Computed values

crystal	space group	case	functional	remark	result
(001) facet of monoclinic ZrO₂ hydroxylated to 7.5 bridging OH sites per nm²	-	band of the O-H stretch of weakly hydrogen-bonded OH bonded to two Zr (2 modes per cell) at the reacting site after the step O-H* + HfCl4 → O-HfCl3* + HCl, 1.1 nm² cell	r²SCAN+rVV10	the product may have lower forms	average length of the stretching bonds 0.965 angstrom; longitudinal interatomic force constant (Cartesian IFC) of the bond 47.5 eV/Å²; hydrogen-bonding distance r(H···Cl) 2.53 angstrom
solid phase of Be₄(NO₃)₆O	-	molecular crystal, space group Pa-3, 8 formula units per primitive cell	rev-vdW-DF2	-	average Be–O bond length 1.640 angstrom; minimum intermolecular O–N distance 2.92 angstrom; shortest intermolecular O···O distance 2.89 angstrom; shortest intermolecular N···N distance 3.67 angstrom; minimum intermolecular O–Be distance 3.44 angstrom
isolated Ni adatom on monolayer MoS₂ under 3% biaxial tensile strain	-	-	HSE06//r²SCAN+rVV10	the same calculation in r2SCAN+rVV10 missed its lab check on barriers	hopping barrier along the easiest diffusion direction 0.696 eV
bixbyite In₂O₃	Ia3̄, cubic	complex of Ti substituting for In and Mg substituting for In (Ti_In–Mg_In), charge +1, spin 1/2, on the In site with 6 O at a mean 2.18 Å and the In site with 6 O at a mean 2.19 Å, about C1 symmetry, nucleus: In with 6 O at 2.10 to 2.48 Å, 4.6 Å from the atom with the most spin	DD-PBE0 on HSE06 geometries	a lower, rearranged state exists; the isotropic part lacks core polarization	A_iso(¹¹⁵In) -82.1 MHz; ¹¹⁵In dipolar hyperfine coupling T (A∥ = A_iso + 2T) 2.76 MHz